DFT results

Ga3AlP4 (space group P-43m), Cr on Ga's site, an ordered alloy by DFT-r2SCAN => Bader charge of the Cr atom (defect charge +1) 1.14 e, Bader charge of the Cr atom (defect charge 0) 1.12 e, Bader charge of the Cr atom (defect charge -1) 1.02 e, Bader charge of the Cr atom (defect charge -2) 0.84 e